First-principles data

- Nb2SnS6 (P-3m1): LDA density of states N(E) averaged over approximately EF ± 0.2 eV 0.490 states/eV per atom
- PdIn (P63/mmc), on the lattice of AuIn: TM density of states N(E) averaged over approximately EF ± 0.2 eV 0.396 states/eV per atom, average Fermi velocity 8.404 10⁵ m/s
- YNiGe2 (R-3m): r2SCAN+rVV10 density of states N(E) averaged over approximately EF ± 0.2 eV 0.294 states/eV per atom, average Fermi velocity 6.499 10⁵ m/s, free-carrier plasma energy averaged over all directions 4.499 eV, intraband plasma frequency ωp (E ∥ ab) 4.445 eV, unscreened plasma frequency along c 4.603 eV, mean ρ0 × λ over crystal directions 17.61 10⁻¹⁶ Ω m²
- Ti2NAs (R3m): r2SCAN+SOC density of states N(E) averaged over approximately EF ± 0.2 eV 0.185 states/eV per atom, average Fermi velocity 3.886 10⁵ m/s
- VCr2SiC4 (P3m1): HSE06 density of states N(E) averaged over approximately EF ± 0.2 eV 0.258 states/eV per atom, G_Hill 82.96 GPa, isotropic Young's modulus in the Voigt–Reuss–Hill (VRH) scheme 222.4 GPa, stiffness matrix element C11 394.9 GPa, stiffness matrix element C12 225.7 GPa, stiffness matrix element C13 152.2 GPa
- ZrV3 (Fm-3m): PBEsol density of states N(E) averaged over approximately EF ± 0.2 eV 1.759 states/eV per atom, average Fermi velocity 3.395 10⁵ m/s, G_Hill 24.93 GPa, isotropic Young's modulus in the Voigt–Reuss–Hill (VRH) scheme 70.99 GPa, stiffness matrix element C11 217.8 GPa, stiffness matrix element C12 123.9 GPa
- Pd3MgCu2 (P-3m1), on the lattice of Pd3AgCu2: PBEsol density of states N(E) averaged over approximately EF ± 0.2 eV 0.443 states/eV per atom, free-carrier plasma energy averaged over all directions 6.440 eV, intraband plasma frequency ωp (E ∥ ab) 6.669 eV, unscreened plasma frequency along c 5.955 eV, mean ρ0 × λ over crystal directions 9.027 10⁻¹⁶ Ω m², in-plane ρλ product 7.923 10⁻¹⁶ Ω m²
- PdInAgCu (P4mm), on the lattice of PdAuAgCu: r²SCAN density of states N(E) averaged over approximately EF ± 0.2 eV 0.330 states/eV per atom, free-carrier plasma energy averaged over all directions 7.282 eV, intraband plasma frequency ωp (E ∥ ab) 7.456 eV, unscreened plasma frequency along c 6.919 eV, mean ρ0 × λ over crystal directions 9.346 10⁻¹⁶ Ω m², in-plane ρλ product 8.731 10⁻¹⁶ Ω m²
- PdAl2Se4 (I-42m): AM05 density of states N(E) averaged over approximately EF ± 0.2 eV 0.602 states/eV per atom
- C54 TiSi2 (Fddd), -1% biaxial strain in the (010) plane: HISS density of states N(E) averaged over approximately EF ± 0.2 eV 0.262 states/eV per atom
- ordered Ti2Mo0.5W0.5C2 (Pm), +0.75% biaxial strain in the (001) plane: optB86b-vdW density of states N(E) averaged over approximately EF ± 0.2 eV 0.406 states/eV per atom
- NbVInC (P-3m1): MS-PBEl density of states N(E) averaged over approximately EF ± 0.2 eV 0.594 states/eV per atom
- VMg3Se4 (P-43m): PBEsol density of states N(E) averaged over approximately EF ± 0.2 eV 0.729 states/eV per atom, spin polarization P close to the Fermi level 99.99 %, G_Hill 6.81 GPa, isotropic Young's modulus in the Voigt–Reuss–Hill (VRH) scheme 18.53 GPa, stiffness matrix element C11 34.46 GPa, stiffness matrix element C12 15.85 GPa
- TiIr5P (P4/mmm): LDA density of states N(E) averaged over approximately EF ± 0.2 eV 0.523 states/eV per atom
- Sr2PdCuP2 (P-6m2): PBEsol+SOC density of states N(E) averaged over approximately EF ± 0.2 eV 0.228 states/eV per atom
- W4SiC2P (P-6m2), on the lattice of Nb4SiC2P: r²SCAN density of states N(E) averaged over approximately EF ± 0.2 eV 0.518 states/eV per atom